otherwise H-covered Si(110), reaction PH3(g) → PH2* + H* (dissociative adsorption) at two bonded surface atoms (bare Si and bare Si), 1.25 nm² cell / r2SCAN+rVV10 (remark: not checked against measurements) / adsorption energy of the reactant before it reacts (negative values mean binding) -1.12 eV / product energy referenced to the separated reactants -2.45 eV
non-crystalline SiO2 with 4.1 surface OH per nm², reaction O-H* + SiMe2(NMe2)2 → O-SiMe(NMe2)2* + CH4 (first ligand exchange), 1.45 nm² simulation cell / ωB97M-V//r2SCAN+rVV10 (remark: not checked against measurements; one patch of a glass that a learned potential made) / adsorption energy of the reactant before it reacts (negative values mean binding) -1.14 eV / reaction energy after desorption of the gaseous product, relative to the separated reactants -2.21 eV
fluorinated (-111) facet of m-HfO2 carrying 18.3 F per square nanometre, ligand transfer F* + SiCl3(CH3) → Cl* + SiFCl2(CH3), which hands Cl to a top Hf atom (originally bonded to 5 F and 3 O), in-plane supercell area: 1.31 nm2 / RPBE//r2SCAN+rVV10 (remark: not checked against measurements; the starting site has a lower form; the surface is metastable, as it has a lower form) / ΔE_ads before reaction (negative if bound) 0.33 eV / reaction energy before product desorption, relative to the separated reactants 1.26 eV / ΔE_rxn (separated reactants → separated products, lowest-energy surface configuration found) 0.11 eV
Ge(100)-2×1 with the dangling bond of every dimer atom saturated by one H, etch step (*Ge)2(*GeH)GeH + H2(g) → (*Ge)2GeH2 + *GeH2 (H2 breaking the Ge-Ge dimer bond), lateral cell size: 1.28 nm² / rev-vdW-DF2//r2SCAN+rVV10 (remark: not checked against measurements) / ΔE_ads prior to reaction (< 0 when bound) -0.02 eV / relative energy of the product (separated reactants = 0) 0.08 eV
clean Si(001)-2×1, reaction Si3H8(g) → SiH(SiH3)2* + H* (dissociative adsorption; SiH(SiH3)2 goes to the Ge atom and H to the Si atom) at neighbouring atoms of two dimers in one row (bare Si and bare Ge), 2.36 nm² cell / RPBE//r2SCAN+rVV10 (remark: not checked against measurements) / adsorption energy of the reactant before it reacts (negative values mean binding) 0.21 eV